gaseous Cu(CO)3, name: tricarbonylcopper by ωB97X-D3(BJ) => Hirshfeld partial charge on copper 0.33 e, Hirshfeld charge on each CO ligand -0.11 e, unpaired spin population on copper from Hirshfeld analysis 0.23, Hirshfeld-integrated spin density on each CO fragment 0.26
the reaction Rh(acac)3* → Rh(acac)2* + acac* on Rh(211), acac: acetylacetonate by optB88-vdW//rev-vdW-DF2 (remark: the same calculation in rev-vdW-DF2 missed its lab check; DFT didn't follow the whole path) => barrier height from the adsorbed reactant to the transition state 1.08 eV, Ea,app (from the gas-phase reactant) -1.90 eV